With hybrid DFT (HSE06), we obtain for Cr3Si-type Nb3Si (crystal structure from r2SCAN) (remark: the lattice has imaginary phonons at 295 K in one or more functionals) an average Fermi velocity of 3.58 ×10⁵ m/s. Calculations on adsorbed B2H6 on Si(111):H with every surface Si site bearing one H (adsorbed as the whole molecule, 0.87 per square nanometre) with RPBE-D3//r2SCAN+rVV10 (remark: not checked against measurements) yield a binding energy to the surface (negative if bound) of -0.18 eV. With r2SCAN on HSE06 geometries, we obtain for Pt_i in β-Si3N4 (P63/m) (charge -1, spin 1/2, about C3h symmetry, nucleus: N with 3 Si at 1.74 to 1.77 Å, 2.55 Å from the atom with the most spin, mean of 3 alike) (remark: this charge is never the stable one; in a test radical the isotropic part was over 25% off the all-electron value) an isotropic part of the nitrogen-14 hyperfine tensor of 14.8 MHz and a nitrogen-14 anisotropic hyperfine parameter (A∥ − a)/2 of 4.50 MHz. Calculations on the reaction Ru(dmbd)(CO)3 → Ru(dmbd)(CO)2* + CO (Ru(dmbd)(CO)3 = tricarbonyl(2,3-dimethylbutadiene)ruthenium) at a full inhibitor layer of butylphosphonic acid (bound by BuPO3H2 + OH* → PC4H10O3* + H2O; 3.4 per nm²) on a-SiO2 with a surface OH coverage of 4.1 per nm² (surface cell area 1.45 nm²) with optB88-vdW//r2SCAN+rVV10 (remark: not checked against measurements; from a constrained structure, not a true saddle; one patch of a glass that a learned potential made; the slab has a lower form) yield a transition-state level, with the zero of energy at the separated reactants of 4.33 eV and an activation energy from the adsorbed state of 5.34 eV. With RPBE, we obtain for an isolated Mo adatom on Co(0001) with 25% Ge in the top layer (remark: the same calculation in r2SCAN+rVV10 missed its lab check on metal adatoms; functionals disagree on its spin; the added element's arrangement is assumed) an energy change on adsorbing an isolated atom on the surface (negative if bound) of -2.847 eV. With scalar-relativistic MP2, we obtain for a single gas-phase pair of neutral O and Ga atoms (zero of energy at infinitely separated atoms, lowest electronic state obtained) (remark: not checked against measurements) a potential energy of interaction with the atoms 0.125 Å apart of 11731.7 eV, a potential energy of interaction with the atoms 0.15 Å apart of 8437.7 eV, a potential energy of interaction with the atoms 0.2 Å apart of 4790.9 eV, a potential energy of interaction with the atoms 0.25 Å apart of 3012.5 eV, a potential energy of interaction with the atoms 0.35 Å apart of 1391.1 eV and a potential energy of interaction with the atoms 0.4 Å apart of 955.3 eV. Calculations on MoO2Cl2 adsorbed on a full inhibitor layer of ethanol (bound by EtOH + OH* → C2H5O* + H2O; 4.5 per nm²), less one molecule per cell, on hydroxylated m-ZrO2(-111) with 4.5 bridging OH/nm² (surface cell area 1.33 nm²) with ωB97M-V//r2SCAN+rVV10 (remark: not checked against measurements; includes a rearrangement of the surface) yield a molecular adsorption energy (negative if bound) of -2.36 eV. Calculations on an In atom (bonded to 4 O; 3.59 Å from the defect) at an O vacancy holding one H (charge +1; as H on metal; the missing O was bonded to 2 In and 1 Ga; nearest metals Ga at 1.7 Å, In at 2.1 Å, Zn at 3.3 Å, In at 3.4 Å and In at 3.6 Å) in low-density non-crystalline InGaZnO4 (mass density 4.75 g/cm³) with DFT (r2SCAN) (remark: not checked against measurements; a learned potential made the glass; includes a lasting rearrangement of the glass; without the cell's charged background, about 0.2 eV higher per unit of positive charge; with the core hole its sign may differ) yield an initial-state contribution to the In 1s binding energy shift from the average over In atoms in the defect-free film of -0.11 eV and an initial-state In 1s core-level shift (CLS) from the same atom's binding energy in the pristine structure of 0.03 eV.